Ta6MoIr [I4/mmm], (114) surface, ending in Ta6MoIr over Ta6MoIr by r²SCAN -> surface relaxation Δz of the outer Ta atoms (relative to the slab center, outward positive) -0.03 angstrom, surface relaxation Δz of the outer Ir atoms (relative to the slab center, outward positive) -0.22 angstrom, surface relaxation Δz of the outer Mo atoms (relative to the slab center, outward positive) -0.14 angstrom
Cu3AsS4 [I-42m], Mo on As's site, in the growth that favours it most by r²SCAN with HSE06 band edges -> formation energy E_f of the defect with charge 0 for a Fermi level at the top of the valence band 1.45 eV, formation energy E_f of the defect with charge -1 for a Fermi level at the top of the valence band 1.47 eV
ScIn2Se4 [R-3m] by r²SCAN+rVV10 -> area-normalized exfoliation energy 18.9 meV/Å², exfoliation energy per atom 38 meV/atom, density of states D(E_F) of the free-standing layer 0.54 per eV per atom, single-layer work function Φ 3.93 eV, geometric thickness of one layer (without vdW radii) 10.56 angstrom
zinc-blende BAs, indium diffusing interstitially, singly positive by r²SCAN (remark: In r2SCAN another form that isn't compact lies up to 0.4 eV below the one that the barrier counts from) -> E_m (along [1 0 0] and possibly other directions) 2.36 eV